According to r²SCAN, Th3ScPb3Bi (#156) has a mass per unit volume of 9.85 g/cm3, a decomposition energy ΔEd (compound minus competing phases) of 122 meV per atom, a cohesive energy per atom of 4.54 eV per atom and a N(EF) of 0.32 per eV per atom. At the r²SCAN level, LaAu2Si2 (#139) shows a mass per unit volume of 9.99 g/cm3, a decomposition energy ΔEd (compound minus competing phases) of -33 meV per atom, a cohesive energy per atom of 4.70 eV per atom and a N(EF) of 0.26 per eV per atom. At the r2SCAN+rVV10 level, KBiF4 (#123) shows a mass per unit volume of 5.57 g/cm3, a decomposition energy ΔEd (compound minus competing phases) of 35 meV per atom and a cohesive energy per atom of 3.98 eV per atom. According to r2SCAN+rVV10, NaZr2Te6 (#25) has a mass per unit volume of 5.90 g/cm3, a decomposition energy ΔEd (compound minus competing phases) of 31 meV per atom, a cohesive energy per atom of 4.02 eV per atom and a N(EF) of 0.13 per eV per atom. At the r²SCAN level, ordered Na0.5Li0.5F (#166) shows a mass per unit volume of 2.82 g/cm3, a decomposition energy ΔEd (compound minus competing phases) of 42 meV per atom and a cohesive energy per atom of 4.12 eV per atom. Experimentally, Nb3Sn (Pm-3n) has a density of 8.92 g/cm³. At the r²SCAN level, A15 Nb3Sn (Pm-3n) shows a mass per unit volume of 8.85 g/cm3, a cohesive energy per atom of 5.87 eV per atom and a N(EF) of 1.38 per eV per atom. According to r²SCAN, rubidium hexafluorotantalate (#148) has a mass per unit volume of 4.87 g/cm3, a decomposition energy ΔEd (compound minus competing phases) of -58 meV per atom and a cohesive energy per atom of 5.27 eV per atom. When MgP2O6 (amorphous) is measured, the density is 2.43 g/cm³ (melt-quenched glass). According to r2SCAN+rVV10, magnesium metaphosphate (#96) has a mass per unit volume of 2.60 g/cm3, a decomposition energy ΔEd (compound minus competing phases) of 106 meV per atom and a cohesive energy per atom of 5.42 eV per atom. According to r²SCAN, PbHgF6 (#148) has a mass per unit volume of 6.77 g/cm3, a decomposition energy ΔEd (compound minus competing phases) of -11 meV per atom and a cohesive energy per atom of 2.97 eV per atom. At the r²SCAN level, NaPtH3 (#221) shows a mass per unit volume of 7.90 g/cm3, a decomposition energy ΔEd (compound minus competing phases) of 21 meV per atom, a cohesive energy per atom of 3.12 eV per atom and a N(EF) of 0.11 per eV per atom. At the r²SCAN level, Sc5MgCoRu (#8) shows a mass per unit volume of 4.22 g/cm3, a decomposition energy ΔEd (compound minus competing phases) of 125 meV per atom, a cohesive energy per atom of 4.29 eV per atom and a N(EF) of 0.77 per eV per atom. At the r²SCAN level, Ba3GeTeS4 (#160) shows a mass per unit volume of 4.24 g/cm3, a decomposition energy ΔEd (compound minus competing phases) of 90 meV per atom and a cohesive energy per atom of 4.38 eV per atom.